Simulation summary

In experiments on Si3N4 (amorphous), the band gap is 5.0 eV (298 K). β-Si3N4 was studied in revPBE, where its calculated largest spacing between adjacent energy levels near the Fermi level equals 4.133 eV and its calculated gap between the highest occupied and lowest unoccupied levels equals 4.133 eV.
Within HSEsol, a V_Cl^{0} center in cubic antiperovskite Na3OCl (calculated in a cell of 40 atoms) is found to have a calculated largest spacing between adjacent energy levels near the Fermi level of 2.102 eV, a calculated gap between the highest occupied and lowest unoccupied levels of 0.457 eV, a M_tot per cell of 1 μB and a max. atomic spin moment ms of 0.006 μB.
In experiments on undoped Si (diamond structure, Fd-3m), the band gap is 1.1 eV (0 K). Within RPBE, Sb substituting for Si in diamond cubic Si (Fd-3m) (1 in 32) is found to have a calculated largest spacing between adjacent energy levels near the Fermi level of 0.544 eV and a calculated gap between the highest occupied and lowest unoccupied levels of 0.000 eV.
Ca4Al6O12S (I-43m) was studied in PBEsol+D3, where its calculated largest spacing between adjacent energy levels near the Fermi level equals 3.679 eV and its calculated gap between the highest occupied and lowest unoccupied levels equals 3.679 eV.
Within HSE06@PBE, a V_O^{0} center (next to 1 Al and 1 As) in Al2AsPO8 (P222) (calculated in a cell of 24 atoms) is found to have a calculated largest spacing between adjacent energy levels near the Fermi level of 5.504 eV and a calculated gap between the highest occupied and lowest unoccupied levels of 5.504 eV.
Experimentally, Si0.5Ge0.5 (alloy, amorphous) has an optical gap of 1.45 eV (film, hydrogenated a-Si,Ge:H, about 50 at.% Ge, glow discharge, Tauc plot). Within r²SCAN, zinc-blende Si0.5Ge0.5 is found to have a calculated largest spacing between adjacent energy levels near the Fermi level of 0.770 eV and a calculated gap between the highest occupied and lowest unoccupied levels of 0.770 eV.
Within LAK, K2Te (Immm) (+1% biaxial strain in the (110) plane) is found to have a calculated largest spacing between adjacent energy levels near the Fermi level of 2.385 eV and a calculated gap between the highest occupied and lowest unoccupied levels of 2.385 eV.
A Zn_In center in InAl3Ga2N6 (Cm) (substituted fraction x = 1/4) was studied in r²SCAN, where its calculated largest spacing between adjacent energy levels near the Fermi level equals 2.307 eV and its calculated gap between the highest occupied and lowest unoccupied levels equals 0.228 eV.
Within HSE06@PBE, a N_O center (next to 2 Ge and 1 Hf) in HfGe2SiO8 (Cmmm) (6.25% N substitution) is found to have a calculated largest spacing between adjacent energy levels near the Fermi level of 1.787 eV, a calculated gap between the highest occupied and lowest unoccupied levels of 1.623 eV, a M_tot per cell of 1 μB and a max. atomic spin moment ms of 0.261 μB.
Within HSEsol, an isolated sheet of YInSSe2 is found to have a calculated largest spacing between adjacent energy levels near the Fermi level of 2.396 eV and a calculated gap between the highest occupied and lowest unoccupied levels of 2.396 eV.
An As_Al^{0} center (next to 3 As and 1 Sb) in ordered AlAs0.5Sb0.5 (R3m) (calculated in a cell of 28 atoms) was studied in PBE+D3, where its calculated largest spacing between adjacent energy levels near the Fermi level equals 0.896 eV and its calculated gap between the highest occupied and lowest unoccupied levels equals 0.896 eV.
Measurements on undoped ZnSe0.5Te0.5 (alloy, F-43m) find a band gap of 2.12 eV. Within r²SCAN, a neutral Te vacancy (site 2 of 2) in Zn2SeTe (P3m1) (32-atom cell) is found to have a calculated largest spacing between adjacent energy levels near the Fermi level of 1.223 eV and a calculated gap between the highest occupied and lowest unoccupied levels of 1.223 eV.